First-principles data

Q: What does r2SCAN+rVV10 give for 0.9 S/nm² adsorbed on the initially bare 4H-SiC (11-20) surface (1.07 nm² surface cell) (remark: this method missed its lab check on level shifts)?
A: The shift of the vacuum level from the unmodified surface (against the potential deep in the slab) is 0.05 eV.

Task: estimate the RPBE//r2SCAN+rVV10 result for bare hexagonal La2O3(0001) after exchange of 3.3 O/nm², each for 2 F (1.20 nm² surface cell) (remark: a rebuilt layer, which a real surface needn't reach).
Answer: shift of the vacuum level from the unmodified surface (against the potential deep in the slab) -0.29 eV

Q: What does r2SCAN+rVV10 give for a rearranged configuration of F-bearing a-Al2O3 after HF adsorption at 7.2 molecules/nm² (1.11 nm² surface cell) (remark: a rebuilt layer, which a real surface needn't reach; one patch of a glass that a learned potential made)?
A: The shift of the vacuum level from the unmodified surface (against the potential deep in the slab) is -0.75 eV.

Q: What does r2SCAN+rVV10 give for OH-terminated MgO(111) (initial bridging hydroxyl density 13.1 nm⁻²) with 1.1 OH/nm² exchanged for Br (0.92 nm² surface cell)?
A: The shift of the vacuum level from the unmodified surface (against the potential deep in the slab) is 1.37 eV.

Task: estimate the HSE06//r2SCAN+rVV10 result for a reconstructed, initially bare β-Ga2O3(010) surface with 10.2 HCl/nm² adsorbed (1.37 nm² surface cell) (remark: a rebuilt layer, which a real surface needn't reach).
Answer: shift of the vacuum level from the unmodified surface (against the potential deep in the slab) 0.32 eV

Task: estimate the rev-vdW-DF2//r2SCAN+rVV10 result for initially bare rutile TiO2(110), after replacing 1.7 O per nm² by S (1.15 nm² surface cell) (remark: sensitive to the slab's thickness).
Answer: shift of the vacuum level from the unmodified surface (against the potential deep in the slab) 0.16 eV

Q: What does r2SCAN+rVV10 give for initially bare Si(111), with adatoms and rest atoms (2×2), after adsorbing 7.8 Br per nm² (1.53 nm² cell) (remark: a rebuilt layer, which a real surface needn't reach; this method missed its lab check on level shifts)?
A: The shift of the vacuum level from the unmodified surface (against the potential deep in the slab) is 0.59 eV.

Task: estimate the rev-vdW-DF2//r2SCAN+rVV10 result for the surface formed by adsorbing HCl on bare Cu2O(111) at an areal density of 2.4 nm⁻² (1.24 nm² surface cell) (remark: a rebuilt layer, which a real surface needn't reach).
Answer: shift of the vacuum level from the unmodified surface (against the potential deep in the slab) -0.26 eV

Task: estimate the r2SCAN+rVV10 result for initially bare In0.5Ga0.5As(110), after adsorbing 16.5 Cl per nm² (1.46 nm² cell) (remark: a rebuilt layer, which a real surface needn't reach; the alloy is an ordered stand-in; this method missed its lab check on level shifts).
Answer: shift of the vacuum level from the unmodified surface (against the potential deep in the slab) 1.94 eV

Task: estimate the r2SCAN+rVV10 result for the (10-10) surface of GaN, capped with one OH per top-layer Ga and one H per top-layer N, in which 4.1 OH per nm² have been replaced by Br (0.99 nm² surface cell).
Answer: shift of the vacuum level from the unmodified surface (against the potential deep in the slab) 0.80 eV

Task: estimate the r2SCAN+rVV10 result for the surface formed by adsorbing HBr on bare GaAs(110) at an areal density of 2.2 nm⁻² (1.35 nm² surface cell) (remark: this method missed its lab check on level shifts).
Answer: shift of the vacuum level from the unmodified surface (against the potential deep in the slab) 0.61 eV

Task: estimate the r2SCAN+rVV10 result for a-SiO2 (free OH termination) + 4.1 HCl(ads)/nm² in a rearranged geometry (1.45 nm² surface cell) (remark: a rebuilt layer, which a real surface needn't reach; one patch of a glass that a learned potential made).
Answer: shift of the vacuum level from the unmodified surface (against the potential deep in the slab) 0.59 eV

Q: What does rev-vdW-DF2//r2SCAN+rVV10 give for initially bare Si0.5Ge0.5(100), with buckled dimers (p(2×2)), after adsorbing 3.3 H per nm² (1.23 nm² cell) (remark: one random arrangement of the alloy; r2SCAN+rVV10 missed its lab check on level shifts)?
A: The shift of the vacuum level from the unmodified surface (against the potential deep in the slab) is -0.08 eV.